WC predicts that NiMgSi [P4/nmm, tetragonal] has an incompressibility of 98 GPa.
PET-MAD-S 1.6 (machine-learned potential) gives W3PN2 [R32, rhombohedral] an incompressibility of 240 GPa.